DFT results

Within r²SCAN-L, InZnGaAl2 intermetallic [I4mm, no. 107] is found to have a density of states within about 0.2 eV of the Fermi level of 0.337 states/eV per atom. SrMg2Si2 (strontium magnesium silicide) [I4/mmm, no. 139] (using the BaMg2Si2 cell parameters) was studied in GGA-PBEsol, where its density of states within about 0.2 eV of the Fermi level equals 0.280 states/eV per atom, its Drude plasma energy (in the basal plane) equals 2.984 eV, its Drude plasma energy (along c) equals 3.110 eV and its resistivity times mean free path, ρλ (in the basal plane) equals 31.93 10⁻¹⁶ Ω m². Within GGA-PBEsol, Y3CoNi2 intermetallic [P4/mmm, no. 123] is found to have a density of states within about 0.2 eV of the Fermi level of 0.585 states/eV per atom, a spin polarisation near the Fermi level of 5.14 %, a shear modulus (Hill average) of 39.22 GPa, a Young's modulus (Hill average) of 103.3 GPa, an elastic constant C11 of 154.2 GPa and an elastic constant C12 of 61.01 GPa. Within MS2, Sb3 Si1 Zr2 [P-4m2, no. 115] is found to have a density of states within about 0.2 eV of the Fermi level of 0.301 states/eV per atom. Within GGA-PBEsol, Ti3Ru5 [P-6m2] (on the lattice of Mo3Ru5) is found to have a density of states within about 0.2 eV of the Fermi level of 1.115 states/eV per atom. Within r²SCAN, Y3InN [Pm-3m] (+0.75% biaxial strain in the (001) plane) is found to have a density of states within about 0.2 eV of the Fermi level of 0.403 states/eV per atom, a Drude plasma energy (mean over directions) of 3.112 eV, a Drude plasma energy (in the basal plane) of 3.124 eV, a Drude plasma energy (along c) of 3.088 eV, a resistivity times mean free path, ρλ (mean over directions) of 23.17 10⁻¹⁶ Ω m² and a resistivity times mean free path, ρλ (in the basal plane) of 22.99 10⁻¹⁶ Ω m². L12 Ni3In (-1.2% [001] uniaxial strain) was studied in AM05, where its density of states within about 0.2 eV of the Fermi level equals 1.079 states/eV per atom, its mean Fermi velocity equals 2.247 10⁵ m/s, its spin polarisation near the Fermi level equals -46.69 % and its largest spin moment on one atom equals 0.256 μB. Within rVV10, Mg3CuGa3Ge2 (magnesium copper gallium germanide) [P-62m, no. 189] is found to have a density of states within about 0.2 eV of the Fermi level of 0.352 states/eV per atom. Within GGA-PBEsol, Hf2NbRu2Cu [P4mm] is found to have a density of states within about 0.2 eV of the Fermi level of 0.453 states/eV per atom, a shear modulus (Hill average) of 76.15 GPa, a Young's modulus (Hill average) of 202.7 GPa, an elastic constant C11 of 317.1 GPa, an elastic constant C12 of 132.0 GPa and an elastic constant C13 of 160.9 GPa. Within GGA-PBEsol, SrPtGe3 [I4mm] (+3.6% uniaxial strain along [001]) is found to have a density of states within about 0.2 eV of the Fermi level of 0.308 states/eV per atom, an energy relative to the unstrained cell of 6.310 meV/atom and a uniaxial stress, positive in tension of 2.986 GPa. LuIr2 [Fd-3m] was studied in WC, where its density of states within about 0.2 eV of the Fermi level equals 0.655 states/eV per atom. Within HSE12s, W3Ru intermetallic [Pm-3n, no. 223] is found to have a density of states within about 0.2 eV of the Fermi level of 0.684 states/eV per atom. Within OFR2, Hf2Mo [I4/mmm] (on the lattice of Ti2Mo) is found to have a density of states within about 0.2 eV of the Fermi level of 1.274 states/eV per atom and a mean Fermi velocity of 3.807 10⁵ m/s. Within HSE, NbTiC2 (niobium titanium carbide) [Pmmn, no. 59] (using the ZrTiC2 cell parameters) is found to have a density of states within about 0.2 eV of the Fermi level of 0.275 states/eV per atom. Within TM, W2P (tungsten phosphide) [I4/mcm, no. 140] (using the W2B cell parameters) is found to have a density of states within about 0.2 eV of the Fermi level of 0.522 states/eV per atom. Within DFT-LDA, CdAg intermetallic [I41/amd, no. 141] is found to have a density of states within about 0.2 eV of the Fermi level of 0.258 states/eV per atom. V2Pd intermetallic [P4/nmm, no. 129] (under 2 GPa) was studied in r²SCAN-L, where its density of states within about 0.2 eV of the Fermi level equals 0.899 states/eV per atom. Within AM05, Sr2PtAl intermetallic [Amm2, no. 38] is found to have a density of states within about 0.2 eV of the Fermi level of 0.631 states/eV per atom and a mean Fermi velocity of 4.176 10⁵ m/s. Within HSE, PdPtAgAl [I4/mmm] (on the lattice of PdPtAgGa) is found to have a density of states within about 0.2 eV of the Fermi level of 0.217 states/eV per atom. Within HSEsol, Y2SnS (yttrium tin sulfide) [R-3m, no. 166] (using the Y2GeS cell parameters) is found to have a density of states within about 0.2 eV of the Fermi level of 0.343 states/eV per atom and a mean Fermi velocity of 4.980 10⁵ m/s. Ge1 Pb1 Si1 [C2/m, no. 12] (using the SnGeSi cell parameters) was studied in vdW-DF-cx, where its density of states within about 0.2 eV of the Fermi level equals 0.105 states/eV per atom. Zr2As [I4/mmm] (at 8 GPa) was studied in r²SCAN+rVV10, where its density of states within about 0.2 eV of the Fermi level equals 0.524 states/eV per atom. TaVPd2 [P4mm] was studied in DFT-LDA, where its density of states within about 0.2 eV of the Fermi level equals 0.889 states/eV per atom and its mean Fermi velocity equals 2.889 10⁵ m/s. Within r²SCAN, Zr2AgAuZn2 intermetallic [P-6m2, no. 187] (under 2.5 GPa) is found to have a density of states within about 0.2 eV of the Fermi level of 0.529 states/eV per atom.